Calculated properties

| Crystal | Space group | System | Method | Volume per atom [Å^3/atom] |
|---|---|---|---|---|
| CoFe3N4 | Pc | - | r²SCAN | 9.3 |
| infinite-layer LaNiO2 | - | at 5 GPa | HSE06 | 12.8 |